When ReWSe4 (P-6m2) is calculated with r²SCAN, the average DOS within approximately ±0.2 eV of the Fermi level is 0.358 states/eV per atom, the spin polarisation of the electronic states near the Fermi level is 86.90 % and the highest spin magnetic moment among all atomic sites is 0.934 Bohr magnetons.